{"compound": "a free-standing (001) film of 6 cation layers cut from monoclinic (P21/c) ZrO2", "system": "2×1 cell, bare, doped with 1 Si for Zr per 54 Å² cell, dopants in the second cation layer", "method": "one-shot HSE06 on r²SCAN+rVV10 orbitals and geometries", "remark": "not checked against measurements", "Si dopant formation energy with α-cristobalite as the source and m-ZrO2 as the sink [eV per Si]": 0.985}
{"compound": "free-standing (101) slab of tetragonal (P42/nmc) HfO2 with 6 cation layers", "system": "indexed on a 3.6 × 3.6 × 5.2 Å cell, with 2 H2O taken up on each face, doped with 1 Si for Hf per 45 Å² cell, dopants in the outermost cation layer at the face with the lower vacuum level before doping", "method": "PBEsol on r²SCAN+rVV10 geometries", "remark": "not checked against measurements; includes the doped film's leaving its phase", "Si dopant formation energy with α-cristobalite as the source and m-HfO2 as the sink [eV per Si]": 0.184}
{"compound": "unsupported 6-cation-layer Hf0.5Zr0.5O2 (-111) slab cleaved from the monoclinic P21/c phase", "system": "Hf and Zr in alternate planes, 2×1 cell, bare, doped with 1 Si for Hf per 88 Å² cell, dopants in the outermost cation layer", "method": "LDA on r²SCAN+rVV10 geometries", "remark": "not checked against measurements", "Si dopant formation energy with α-cristobalite as the source and m-HfO2 as the sink [eV per Si]": 0.764, "doping-induced change in the vacuum level difference (dopant-side surface minus opposite surface) [eV]": 0.40}